Simulation summary

- the gas-phase dissociation Ti(MeCp)Cl3⁻ → TiCl3 + MeCp⁻: ωB97M-V//ωB97X-D3(BJ) (remark: not checked against measurements) dissociation energy at 0 K 3.73 eV
- amorphous oxide with a metal composition of In:Ga:Zn = 3:1:2, Ga atom (neighbours O at 1.87, 1.88, 1.91 and 2.08 Å; H at 1.77 Å; nearest metal In at 3.11 Å; 1.77 Å from the defect) at interstitial H (charge -1; as H on metal; nearest metals Ga at 1.8 Å, In at 1.8 Å, Zn at 2.9 Å, In at 3.0 Å and In at 3.3 Å): HSE06 ΔSCF on r2SCAN geometries (remark: not checked against measurements; a learned potential made the glass; usually not the lowest form at this charge; without the cell's charged background, about 0.2 eV higher per unit of positive charge) core-level Ga 2p binding-energy shift (relative to its element's mean in the defect-free film) 0.21 eV
- Si(001)-(2×1) surface terminated with hydrogen except at the reaction site, band of the bend of GeH bonded to Ge and two Si (the lower in wavenumber of 2 such; one mode per cell) at the reacting site after the step H2O(g) → OH* + H* (at the two atoms of one dimer (bare Ge and bare Ge)), computational cell 2.4 nm² in area: DFT (PBEsol) (remark: not checked against measurements; the product may have lower forms) infrared intensity (per cell, field normal to the surface) 0.3 km/mol
- iron–lutetium neutral-atom pair in isolation, lowest-energy state found, with respect to the isolated atoms: scalar-relativistic Hartree-Fock (remark: not checked against measurements) interaction energy (0.7 Å apart) 658.3 eV, interaction energy (0.8 Å apart) 365.9 eV, interaction energy (0.9 Å apart) 210.4 eV, interaction energy (1 Å apart) 126.0 eV, interaction energy (1.1 Å apart) 78.14 eV, interaction energy (1.2 Å apart) 49.98 eV
- low quartz (SiO<sub>2</sub>), point defect Re<sub>Si</sub>, total spin moment of 4 μB in the -1 charge state and 3 μB in the -2 charge state, with a metastable structure in the -1 charge state: r2SCAN meta-GGA (remark: a lower electronic state was found; such values missed their lab check) relaxation energy (charge -1, from the geometry of charge -2) 2.77 eV
- one additional Mo atom in an amorphous SiOₓ network with x = 1.5, ensemble mean over amorphous models, lowest-energy site in each: r2SCAN meta-GGA (remark: not checked against measurements; the glass is a bond-switching model; inside a band) transition level above valence band (+2/+1) -0.36 eV
- HF attack on a SiF<sub>3</sub>-OSi(OH)F<sub>2</sub> cluster representing SiO<sub>2</sub> with Si–O bond rupture in aqueous medium, plus 3 explicit H2O, etchant conc. 1 M, proceeding associatively: PBE0-D3(BJ)/SMD//B3LYP-D4 (remark: this method missed its lab check) Gibbs energy of the fourth transition state relative to the separated reactants (Si-O breaks and H transfer, 25 °C) 14.1 kJ/mol, Gibbs energy of the product complex relative to the separated reactants (25 °C) 5.4 kJ/mol
- 3C-SiC:N (F-43m, [N] = 1.8×10²¹ cm⁻³, 3.7% of C sites), non-SOC calculation, ordered array of neutral impurities, host at its undoped r2SCAN lattice constants: LAK on r2SCAN geometries (remark: not checked against measurements) band velocity relative to the undoped band's (corrected for the array's band folding, at the Fermi surface) 0.99, spectral weight kept by the unfolded band (at the Fermi surface) 95 %, share of the band on N (at the Fermi surface) 2.8 %, share of the band on the replaced atom before doping (at the Fermi surface) 1.1 %
- SiBrCl<sub>2</sub> on Si-terminated hexagonal MoSi<sub>2</sub>(10-11): rev-vdW-DF2 shortest bond from adsorbate Si to surface Si 2.40 Å, Cl-Si bond length within the adsorbate 2.08 Å, Si-Br bond length within the adsorbate 2.25 Å
- (0001)-oriented β-Si<sub>3</sub>N<sub>4</sub> with surface concentrations of 6.0 × 10¹⁴ NH<sub>2</sub>/cm² and 6.0 × 10¹⁴ NH/cm², surface N atom (bonded to 2 H, and to C of the adsorbate; donating an H bond to N; 0.8 Å above the adsorbate-free surface's top heavy atom) beside reacted CO (turned into CH2NO (with NH2 from the slab, on Si)), surface concentration Γ = 0.67 nm⁻²: PBEsol ΔSCF on r2SCAN+rVV10 geometries (remark: its lab check passed, but had no case like this; other products may be lower) core-level N 1s binding energy (from the vacuum level of the adsorbate-free surface, calibrated to one measured line) 403.46 eV, core-level N 1s binding-energy shift (relative to the substrate's own line) 2.90 eV
- Pca2_1 ZrO<sub>2</sub> (001) slab in vacuum (6 cation layers), P along c, 1 F⁻ adsorbed on the P+ surface and 1 F substituting for O on the P− surface per 27 Å²: PBEsol on r2SCAN+rVV10 geometries (remark: not checked against measurements; rough, as the bare film leaves this phase) energy change from the bare film (per pair of charges put on the faces, taking up HF and giving off H2O, negative if favorable) -1.994 eV
- Cl-covered NiAl(110) (1.1 Cl/nm² on the terrace), etch step *AlCl + *Cl → AlCl2(g) (the Al is an adatom, and takes Cl from the terrace), periodic surface cell, 0.92 nm² in area: transition-state theory on r2SCAN+rVV10 (remark: not checked against measurements; a higher saddle may lie on the way; the products lie above the transition state) log10 of the rate constant of crossing the barrier in s⁻¹ (25 °C) 10.4, log10 of the rate constant of crossing the barrier in s⁻¹ (250 °C) 11.3, log10 of the rate constant of crossing the barrier in s⁻¹ (600 °C) 11.8
- Mo (110), bare, reaction [C6H6N]* + Mo(NtBu)2(NMe2)2 → NMe2* + [C6H6N]Mo(NtBu)2(NMe2)* (Mo(NtBu)2(NMe2)2 = bis(tert-butylimido)bis(dimethylamido)molybdenum) at a full inhibitor layer of aniline (bound by aniline → C6H6N* + ½ H2; 2.6 per nm²), less one molecule per cell,, 1.54 nm² of surface per supercell: r2SCAN+rVV10 (remark: not checked against measurements; an unconfirmed saddle) transition-state energy (relative to the separated reactants) -0.93 eV, activation barrier (from the adsorbed state) 0.22 eV
- elementary step SiHOC(CF<sub>3</sub>)(CHC(CF<sub>3</sub>)(O))* → SiOC(CF<sub>3</sub>)(CHC(CF<sub>3</sub>)(O))* + H* over the Rh(111) slab: rev-vdW-DF2 (remark: not checked against measurements) reaction energy (each species adsorbed separately) -0.20 eV
- H<sub>2</sub>S adsorbed at the bare (100) facet of TiC, coverage 0.82 per nm², reacted: split into SH (on C and Ti) and H (on C), 1 S-H bond opened: vdW-DF2 (remark: the same calculation in r2SCAN+rVV10 missed its lab check; other products may be lower) reactive adsorption energy from the gas (negative if exothermic) -0.51 eV
- amorphous oxide with a metal composition of In:Ga:Zn = 2:1:1, H atom (of a hydroxyl; nearest O at 0.985 and 1.67 Å; its O has Ga at 1.94 Å (which has 5 O), In at 2.20 Å (6 O)) at interstitial H (charge -1; as a hydroxyl; nearest metals Ga at 2.5 Å, Ga at 2.6 Å, In at 2.7 Å, In at 2.7 Å and In at 2.8 Å): HSE06 on r2SCAN geometries (remark: such values missed their lab check, which had only other elements; a learned potential made the glass; metals trap two of the electrons, and in HSE06 such forms are almost never as stable as charge +1; includes a lasting rearrangement of the glass) quadrupole coupling C_Q of ²H 0.221 MHz, field-gradient asymmetry η 0.04
- 4H-SiC (P63mc), Be on C's site, 4H polytype, quasi-cubic (k) C site, charge -2: HSE06 hybrid DFT on-site force constant of Be (softest direction) 24.3 eV/Å², on-site force constant of Be (intermediate direction) 25.0 eV/Å², on-site force constant of Be (stiffest direction) 25.0 eV/Å²
- an isolated pair of neutral Mn and Hg atoms, lowest electronic state found, relative to the separate atoms: scalar-relativistic CCSD(T) (remark: not checked against measurements) interaction energy (1.2 Å apart) 77.87 eV, interaction energy (1.3 Å apart) 53.19 eV, interaction energy (1.4 Å apart) 36.79 eV, interaction energy (1.5 Å apart) 25.43 eV, interaction energy (1.6 Å apart) 17.45 eV, interaction energy (1.8 Å apart) 8.255 eV
- gas-phase reaction BiH2(iBu) → BiH + isobutane: CCSD(T)//PBE0-D3(BJ) (remark: not checked against measurements; spin-orbit coupling is treated only roughly) reaction enthalpy at 298 K -22.9 kJ/mol
- shorted SrMoO<sub>3</sub>(001)/PbZr<sub>0.5</sub>Ti<sub>0.5</sub>O<sub>3</sub>(001)/SrMoO<sub>3</sub>(001) MFM stack (tetragonal P4mm ferroelectric, SrO electrode termination), 17 cation planes thick, ending in (Zr,Ti)O2, ordered alloy, cubic perovskite SrMoO3 strained to fit the film, abrupt single-domain model: PBEsol on r2SCAN+rVV10 geometries (remark: the same calculation in HSE06 missed its lab check; carriers spilled into the film in r2SCAN+rVV10, so barriers and fields reflect a pinned band edge, not the interface) electron barrier (interface that the polarization points away from) 1.09 eV, electron barrier (interface that the polarization points toward) -0.49 eV, hole barrier (interface that the polarization points away from) 1.34 eV, hole barrier (interface that the polarization points toward) 2.91 eV
- SiO<sub>2</sub>/Si<sub>0.75</sub>Ge<sub>0.25</sub>(110) strained to Si, O atom (bonded to 2 Si at 1.62 to 1.64 Å with an angle of 151°; 0.5 Å into the amorphous SiO2 from the interface) in a stack: HSE06 ΔSCF (remark: atoms' shifts narrowly missed their lab check; one small model of the interface) core-level O 1s binding-energy shift (relative to the mean line inside the amorphous SiO2) -0.96 eV
- an O vacancy near the interface of nitrided SiO2 on the polar faces of 4H-SiC, 2.0 Å into the amorphous SiO2 from interface 1, the Si face, (0001), of 4H-SiC against nitrided SiO2, at a site bonded to 2 Si, Fermi level at the VBM of 4H-SiC, against O2 molecules: HISS (remark: one site in one model; probably a metastable form; not checked against measurements) formation energy (charge +2) 1.86 eV, formation energy (charge +1) 5.21 eV
- substitutional Cl at the Ni site 0.5 Å below the Ni/Si-terminated NiSi(111) surface, lattice parameters b < a < c, Cl moves off the lattice site on relaxation: rev-vdW-DF2 (remark: this method missed its lab check on pure metals; metastable, as the impurity lies lower away from the site) substitution energy (Cl taken from gaseous HCl minus ½ H2, Ni returned to ferromagnetic solid Ni) 0.52 eV
- a-Hf<sub>2</sub>Si<sub>2</sub>O<sub>5</sub>N<sub>2</sub>, reaction Hf-O + HF → Hf-F + H-O of one molecule with one Hf-O bond, one site picked for a low-lying product, d(Hf–O) = 1.96 Å, ∠Hf–O–Hf = 147°, attacked Hf bound to 6 O, leaving O to 2 Hf: r2SCAN+rVV10 (remark: this method missed its lab check on reaction energies; a learned potential made the glass; other bonds change too; the search is unsure in glasses with a metal; the molecule splits at another bond first; the attacked bond doesn't fully break) free energy of reaction (each gas at 1 bar, 25 °C) -2.20 eV, free energy of reaction (each gas at 1 bar, 400 °C) -1.61 eV, free energy of reaction (each gas at 1 bar, 900 °C) -0.85 eV
- boron–selenium neutral-atom pair in isolation, best candidate found for the electronic ground state: scalar-relativistic r2SCAN highest occupied orbital energy (0.1 Å apart) -2.83 eV, highest occupied orbital energy (0.125 Å apart) -2.70 eV, highest occupied orbital energy (0.15 Å apart) -2.65 eV, highest occupied orbital energy (0.2 Å apart) -2.64 eV, highest occupied orbital energy (0.25 Å apart) -2.69 eV, highest occupied orbital energy (0.3 Å apart) -2.71 eV
- borosilicate glass B-O scission by HF (aqueous, cluster model B(OH)<sub>2</sub>-OSi(OH)<sub>3</sub>), plus 3 explicit H2O, etchant conc. 1 M, proceeding associatively: B3LYP-D4/C-PCM (remark: this method missed its lab check) Gibbs energy rise at 25 °C (between the two points that set ωB97M-V's barrier) 39.1 kJ/mol
- the reaction cyclo[C(CH(CH3)2)CH2CH2CH(CH3)CH2CH2]* → cyclo[C(CH(CH3)2)CH2CH2CH(CH3)CH2CH]* + H* on Ru(10-11): harmonic transition-state theory on RPBE//rev-vdW-DF2 log10 of the forward rate constant in s⁻¹ (200 °C) 11.9, log10 of the forward rate constant in s⁻¹ (300 °C) 12.2, log10 of the forward rate constant in s⁻¹ (400 °C) 12.3, log10 of the backward rate constant in s⁻¹ (300 °C, per site at unit coverages) 7.5
- the gas-phase protolysis TaI5 + HCl → TaClI4 + HI: ωB97X-D3(BJ) activation entropy at 298 K and 1 bar (from separated reactants, singlet path) -143.2 J/(mol K), zero-point contribution to the activation enthalpy (from separated reactants, singlet path) -4.8 kJ/mol
- Co (0001), bare, reaction MoO2Cl2 → MoOCl2* + O* at a full inhibitor layer of acetylacetone (enol) (bound by Hacac → C5H7O2* + ½ H2; 2.7 per nm²), less one molecule per cell,, 1.47 nm² of surface per supercell: rev-vdW-DF2//r2SCAN+rVV10 (remark: not checked against measurements) reaction energy (from the separated reactants to the adsorbed products) -1.48 eV
- zinc-blende GeSi (F-43m), B on Si's site, ordered model, charge -1, no free-carrier scattering, 1e20 defects/cm³, 300 K, relaxation-time approximation: r2SCAN + T-matrix and Boltzmann transport (remark: this method missed its lab check on dopants that give free carriers; the real, disordered material conducts heat much less well) phonon frequency (below which 50% of the heat is carried) 1.9 THz, phonon mean free path (below which 50% of the heat is carried) 1000 nm
- gaseous Pt(PF3)4, name: tetrakis(trifluorophosphine)platinum: ωB97X-D3(BJ) Pt-P distance (center to ligand) 2.228 Å, smallest P-Pt-P angle 109 degrees, largest P-Pt-P angle 110 degrees
- reactant complex of the gas-phase addition Nb((CH3)3CN)(N(CH3)2)3 + HCl → Nb((CH3)3CNH)(N(CH3)2)3Cl, 2S+1 = 1: PW6B95-D3(BJ)//ωB97X-D3(BJ) (remark: not checked against measurements) enthalpy at 298 K relative to the separated reactants -30.4 kJ/mol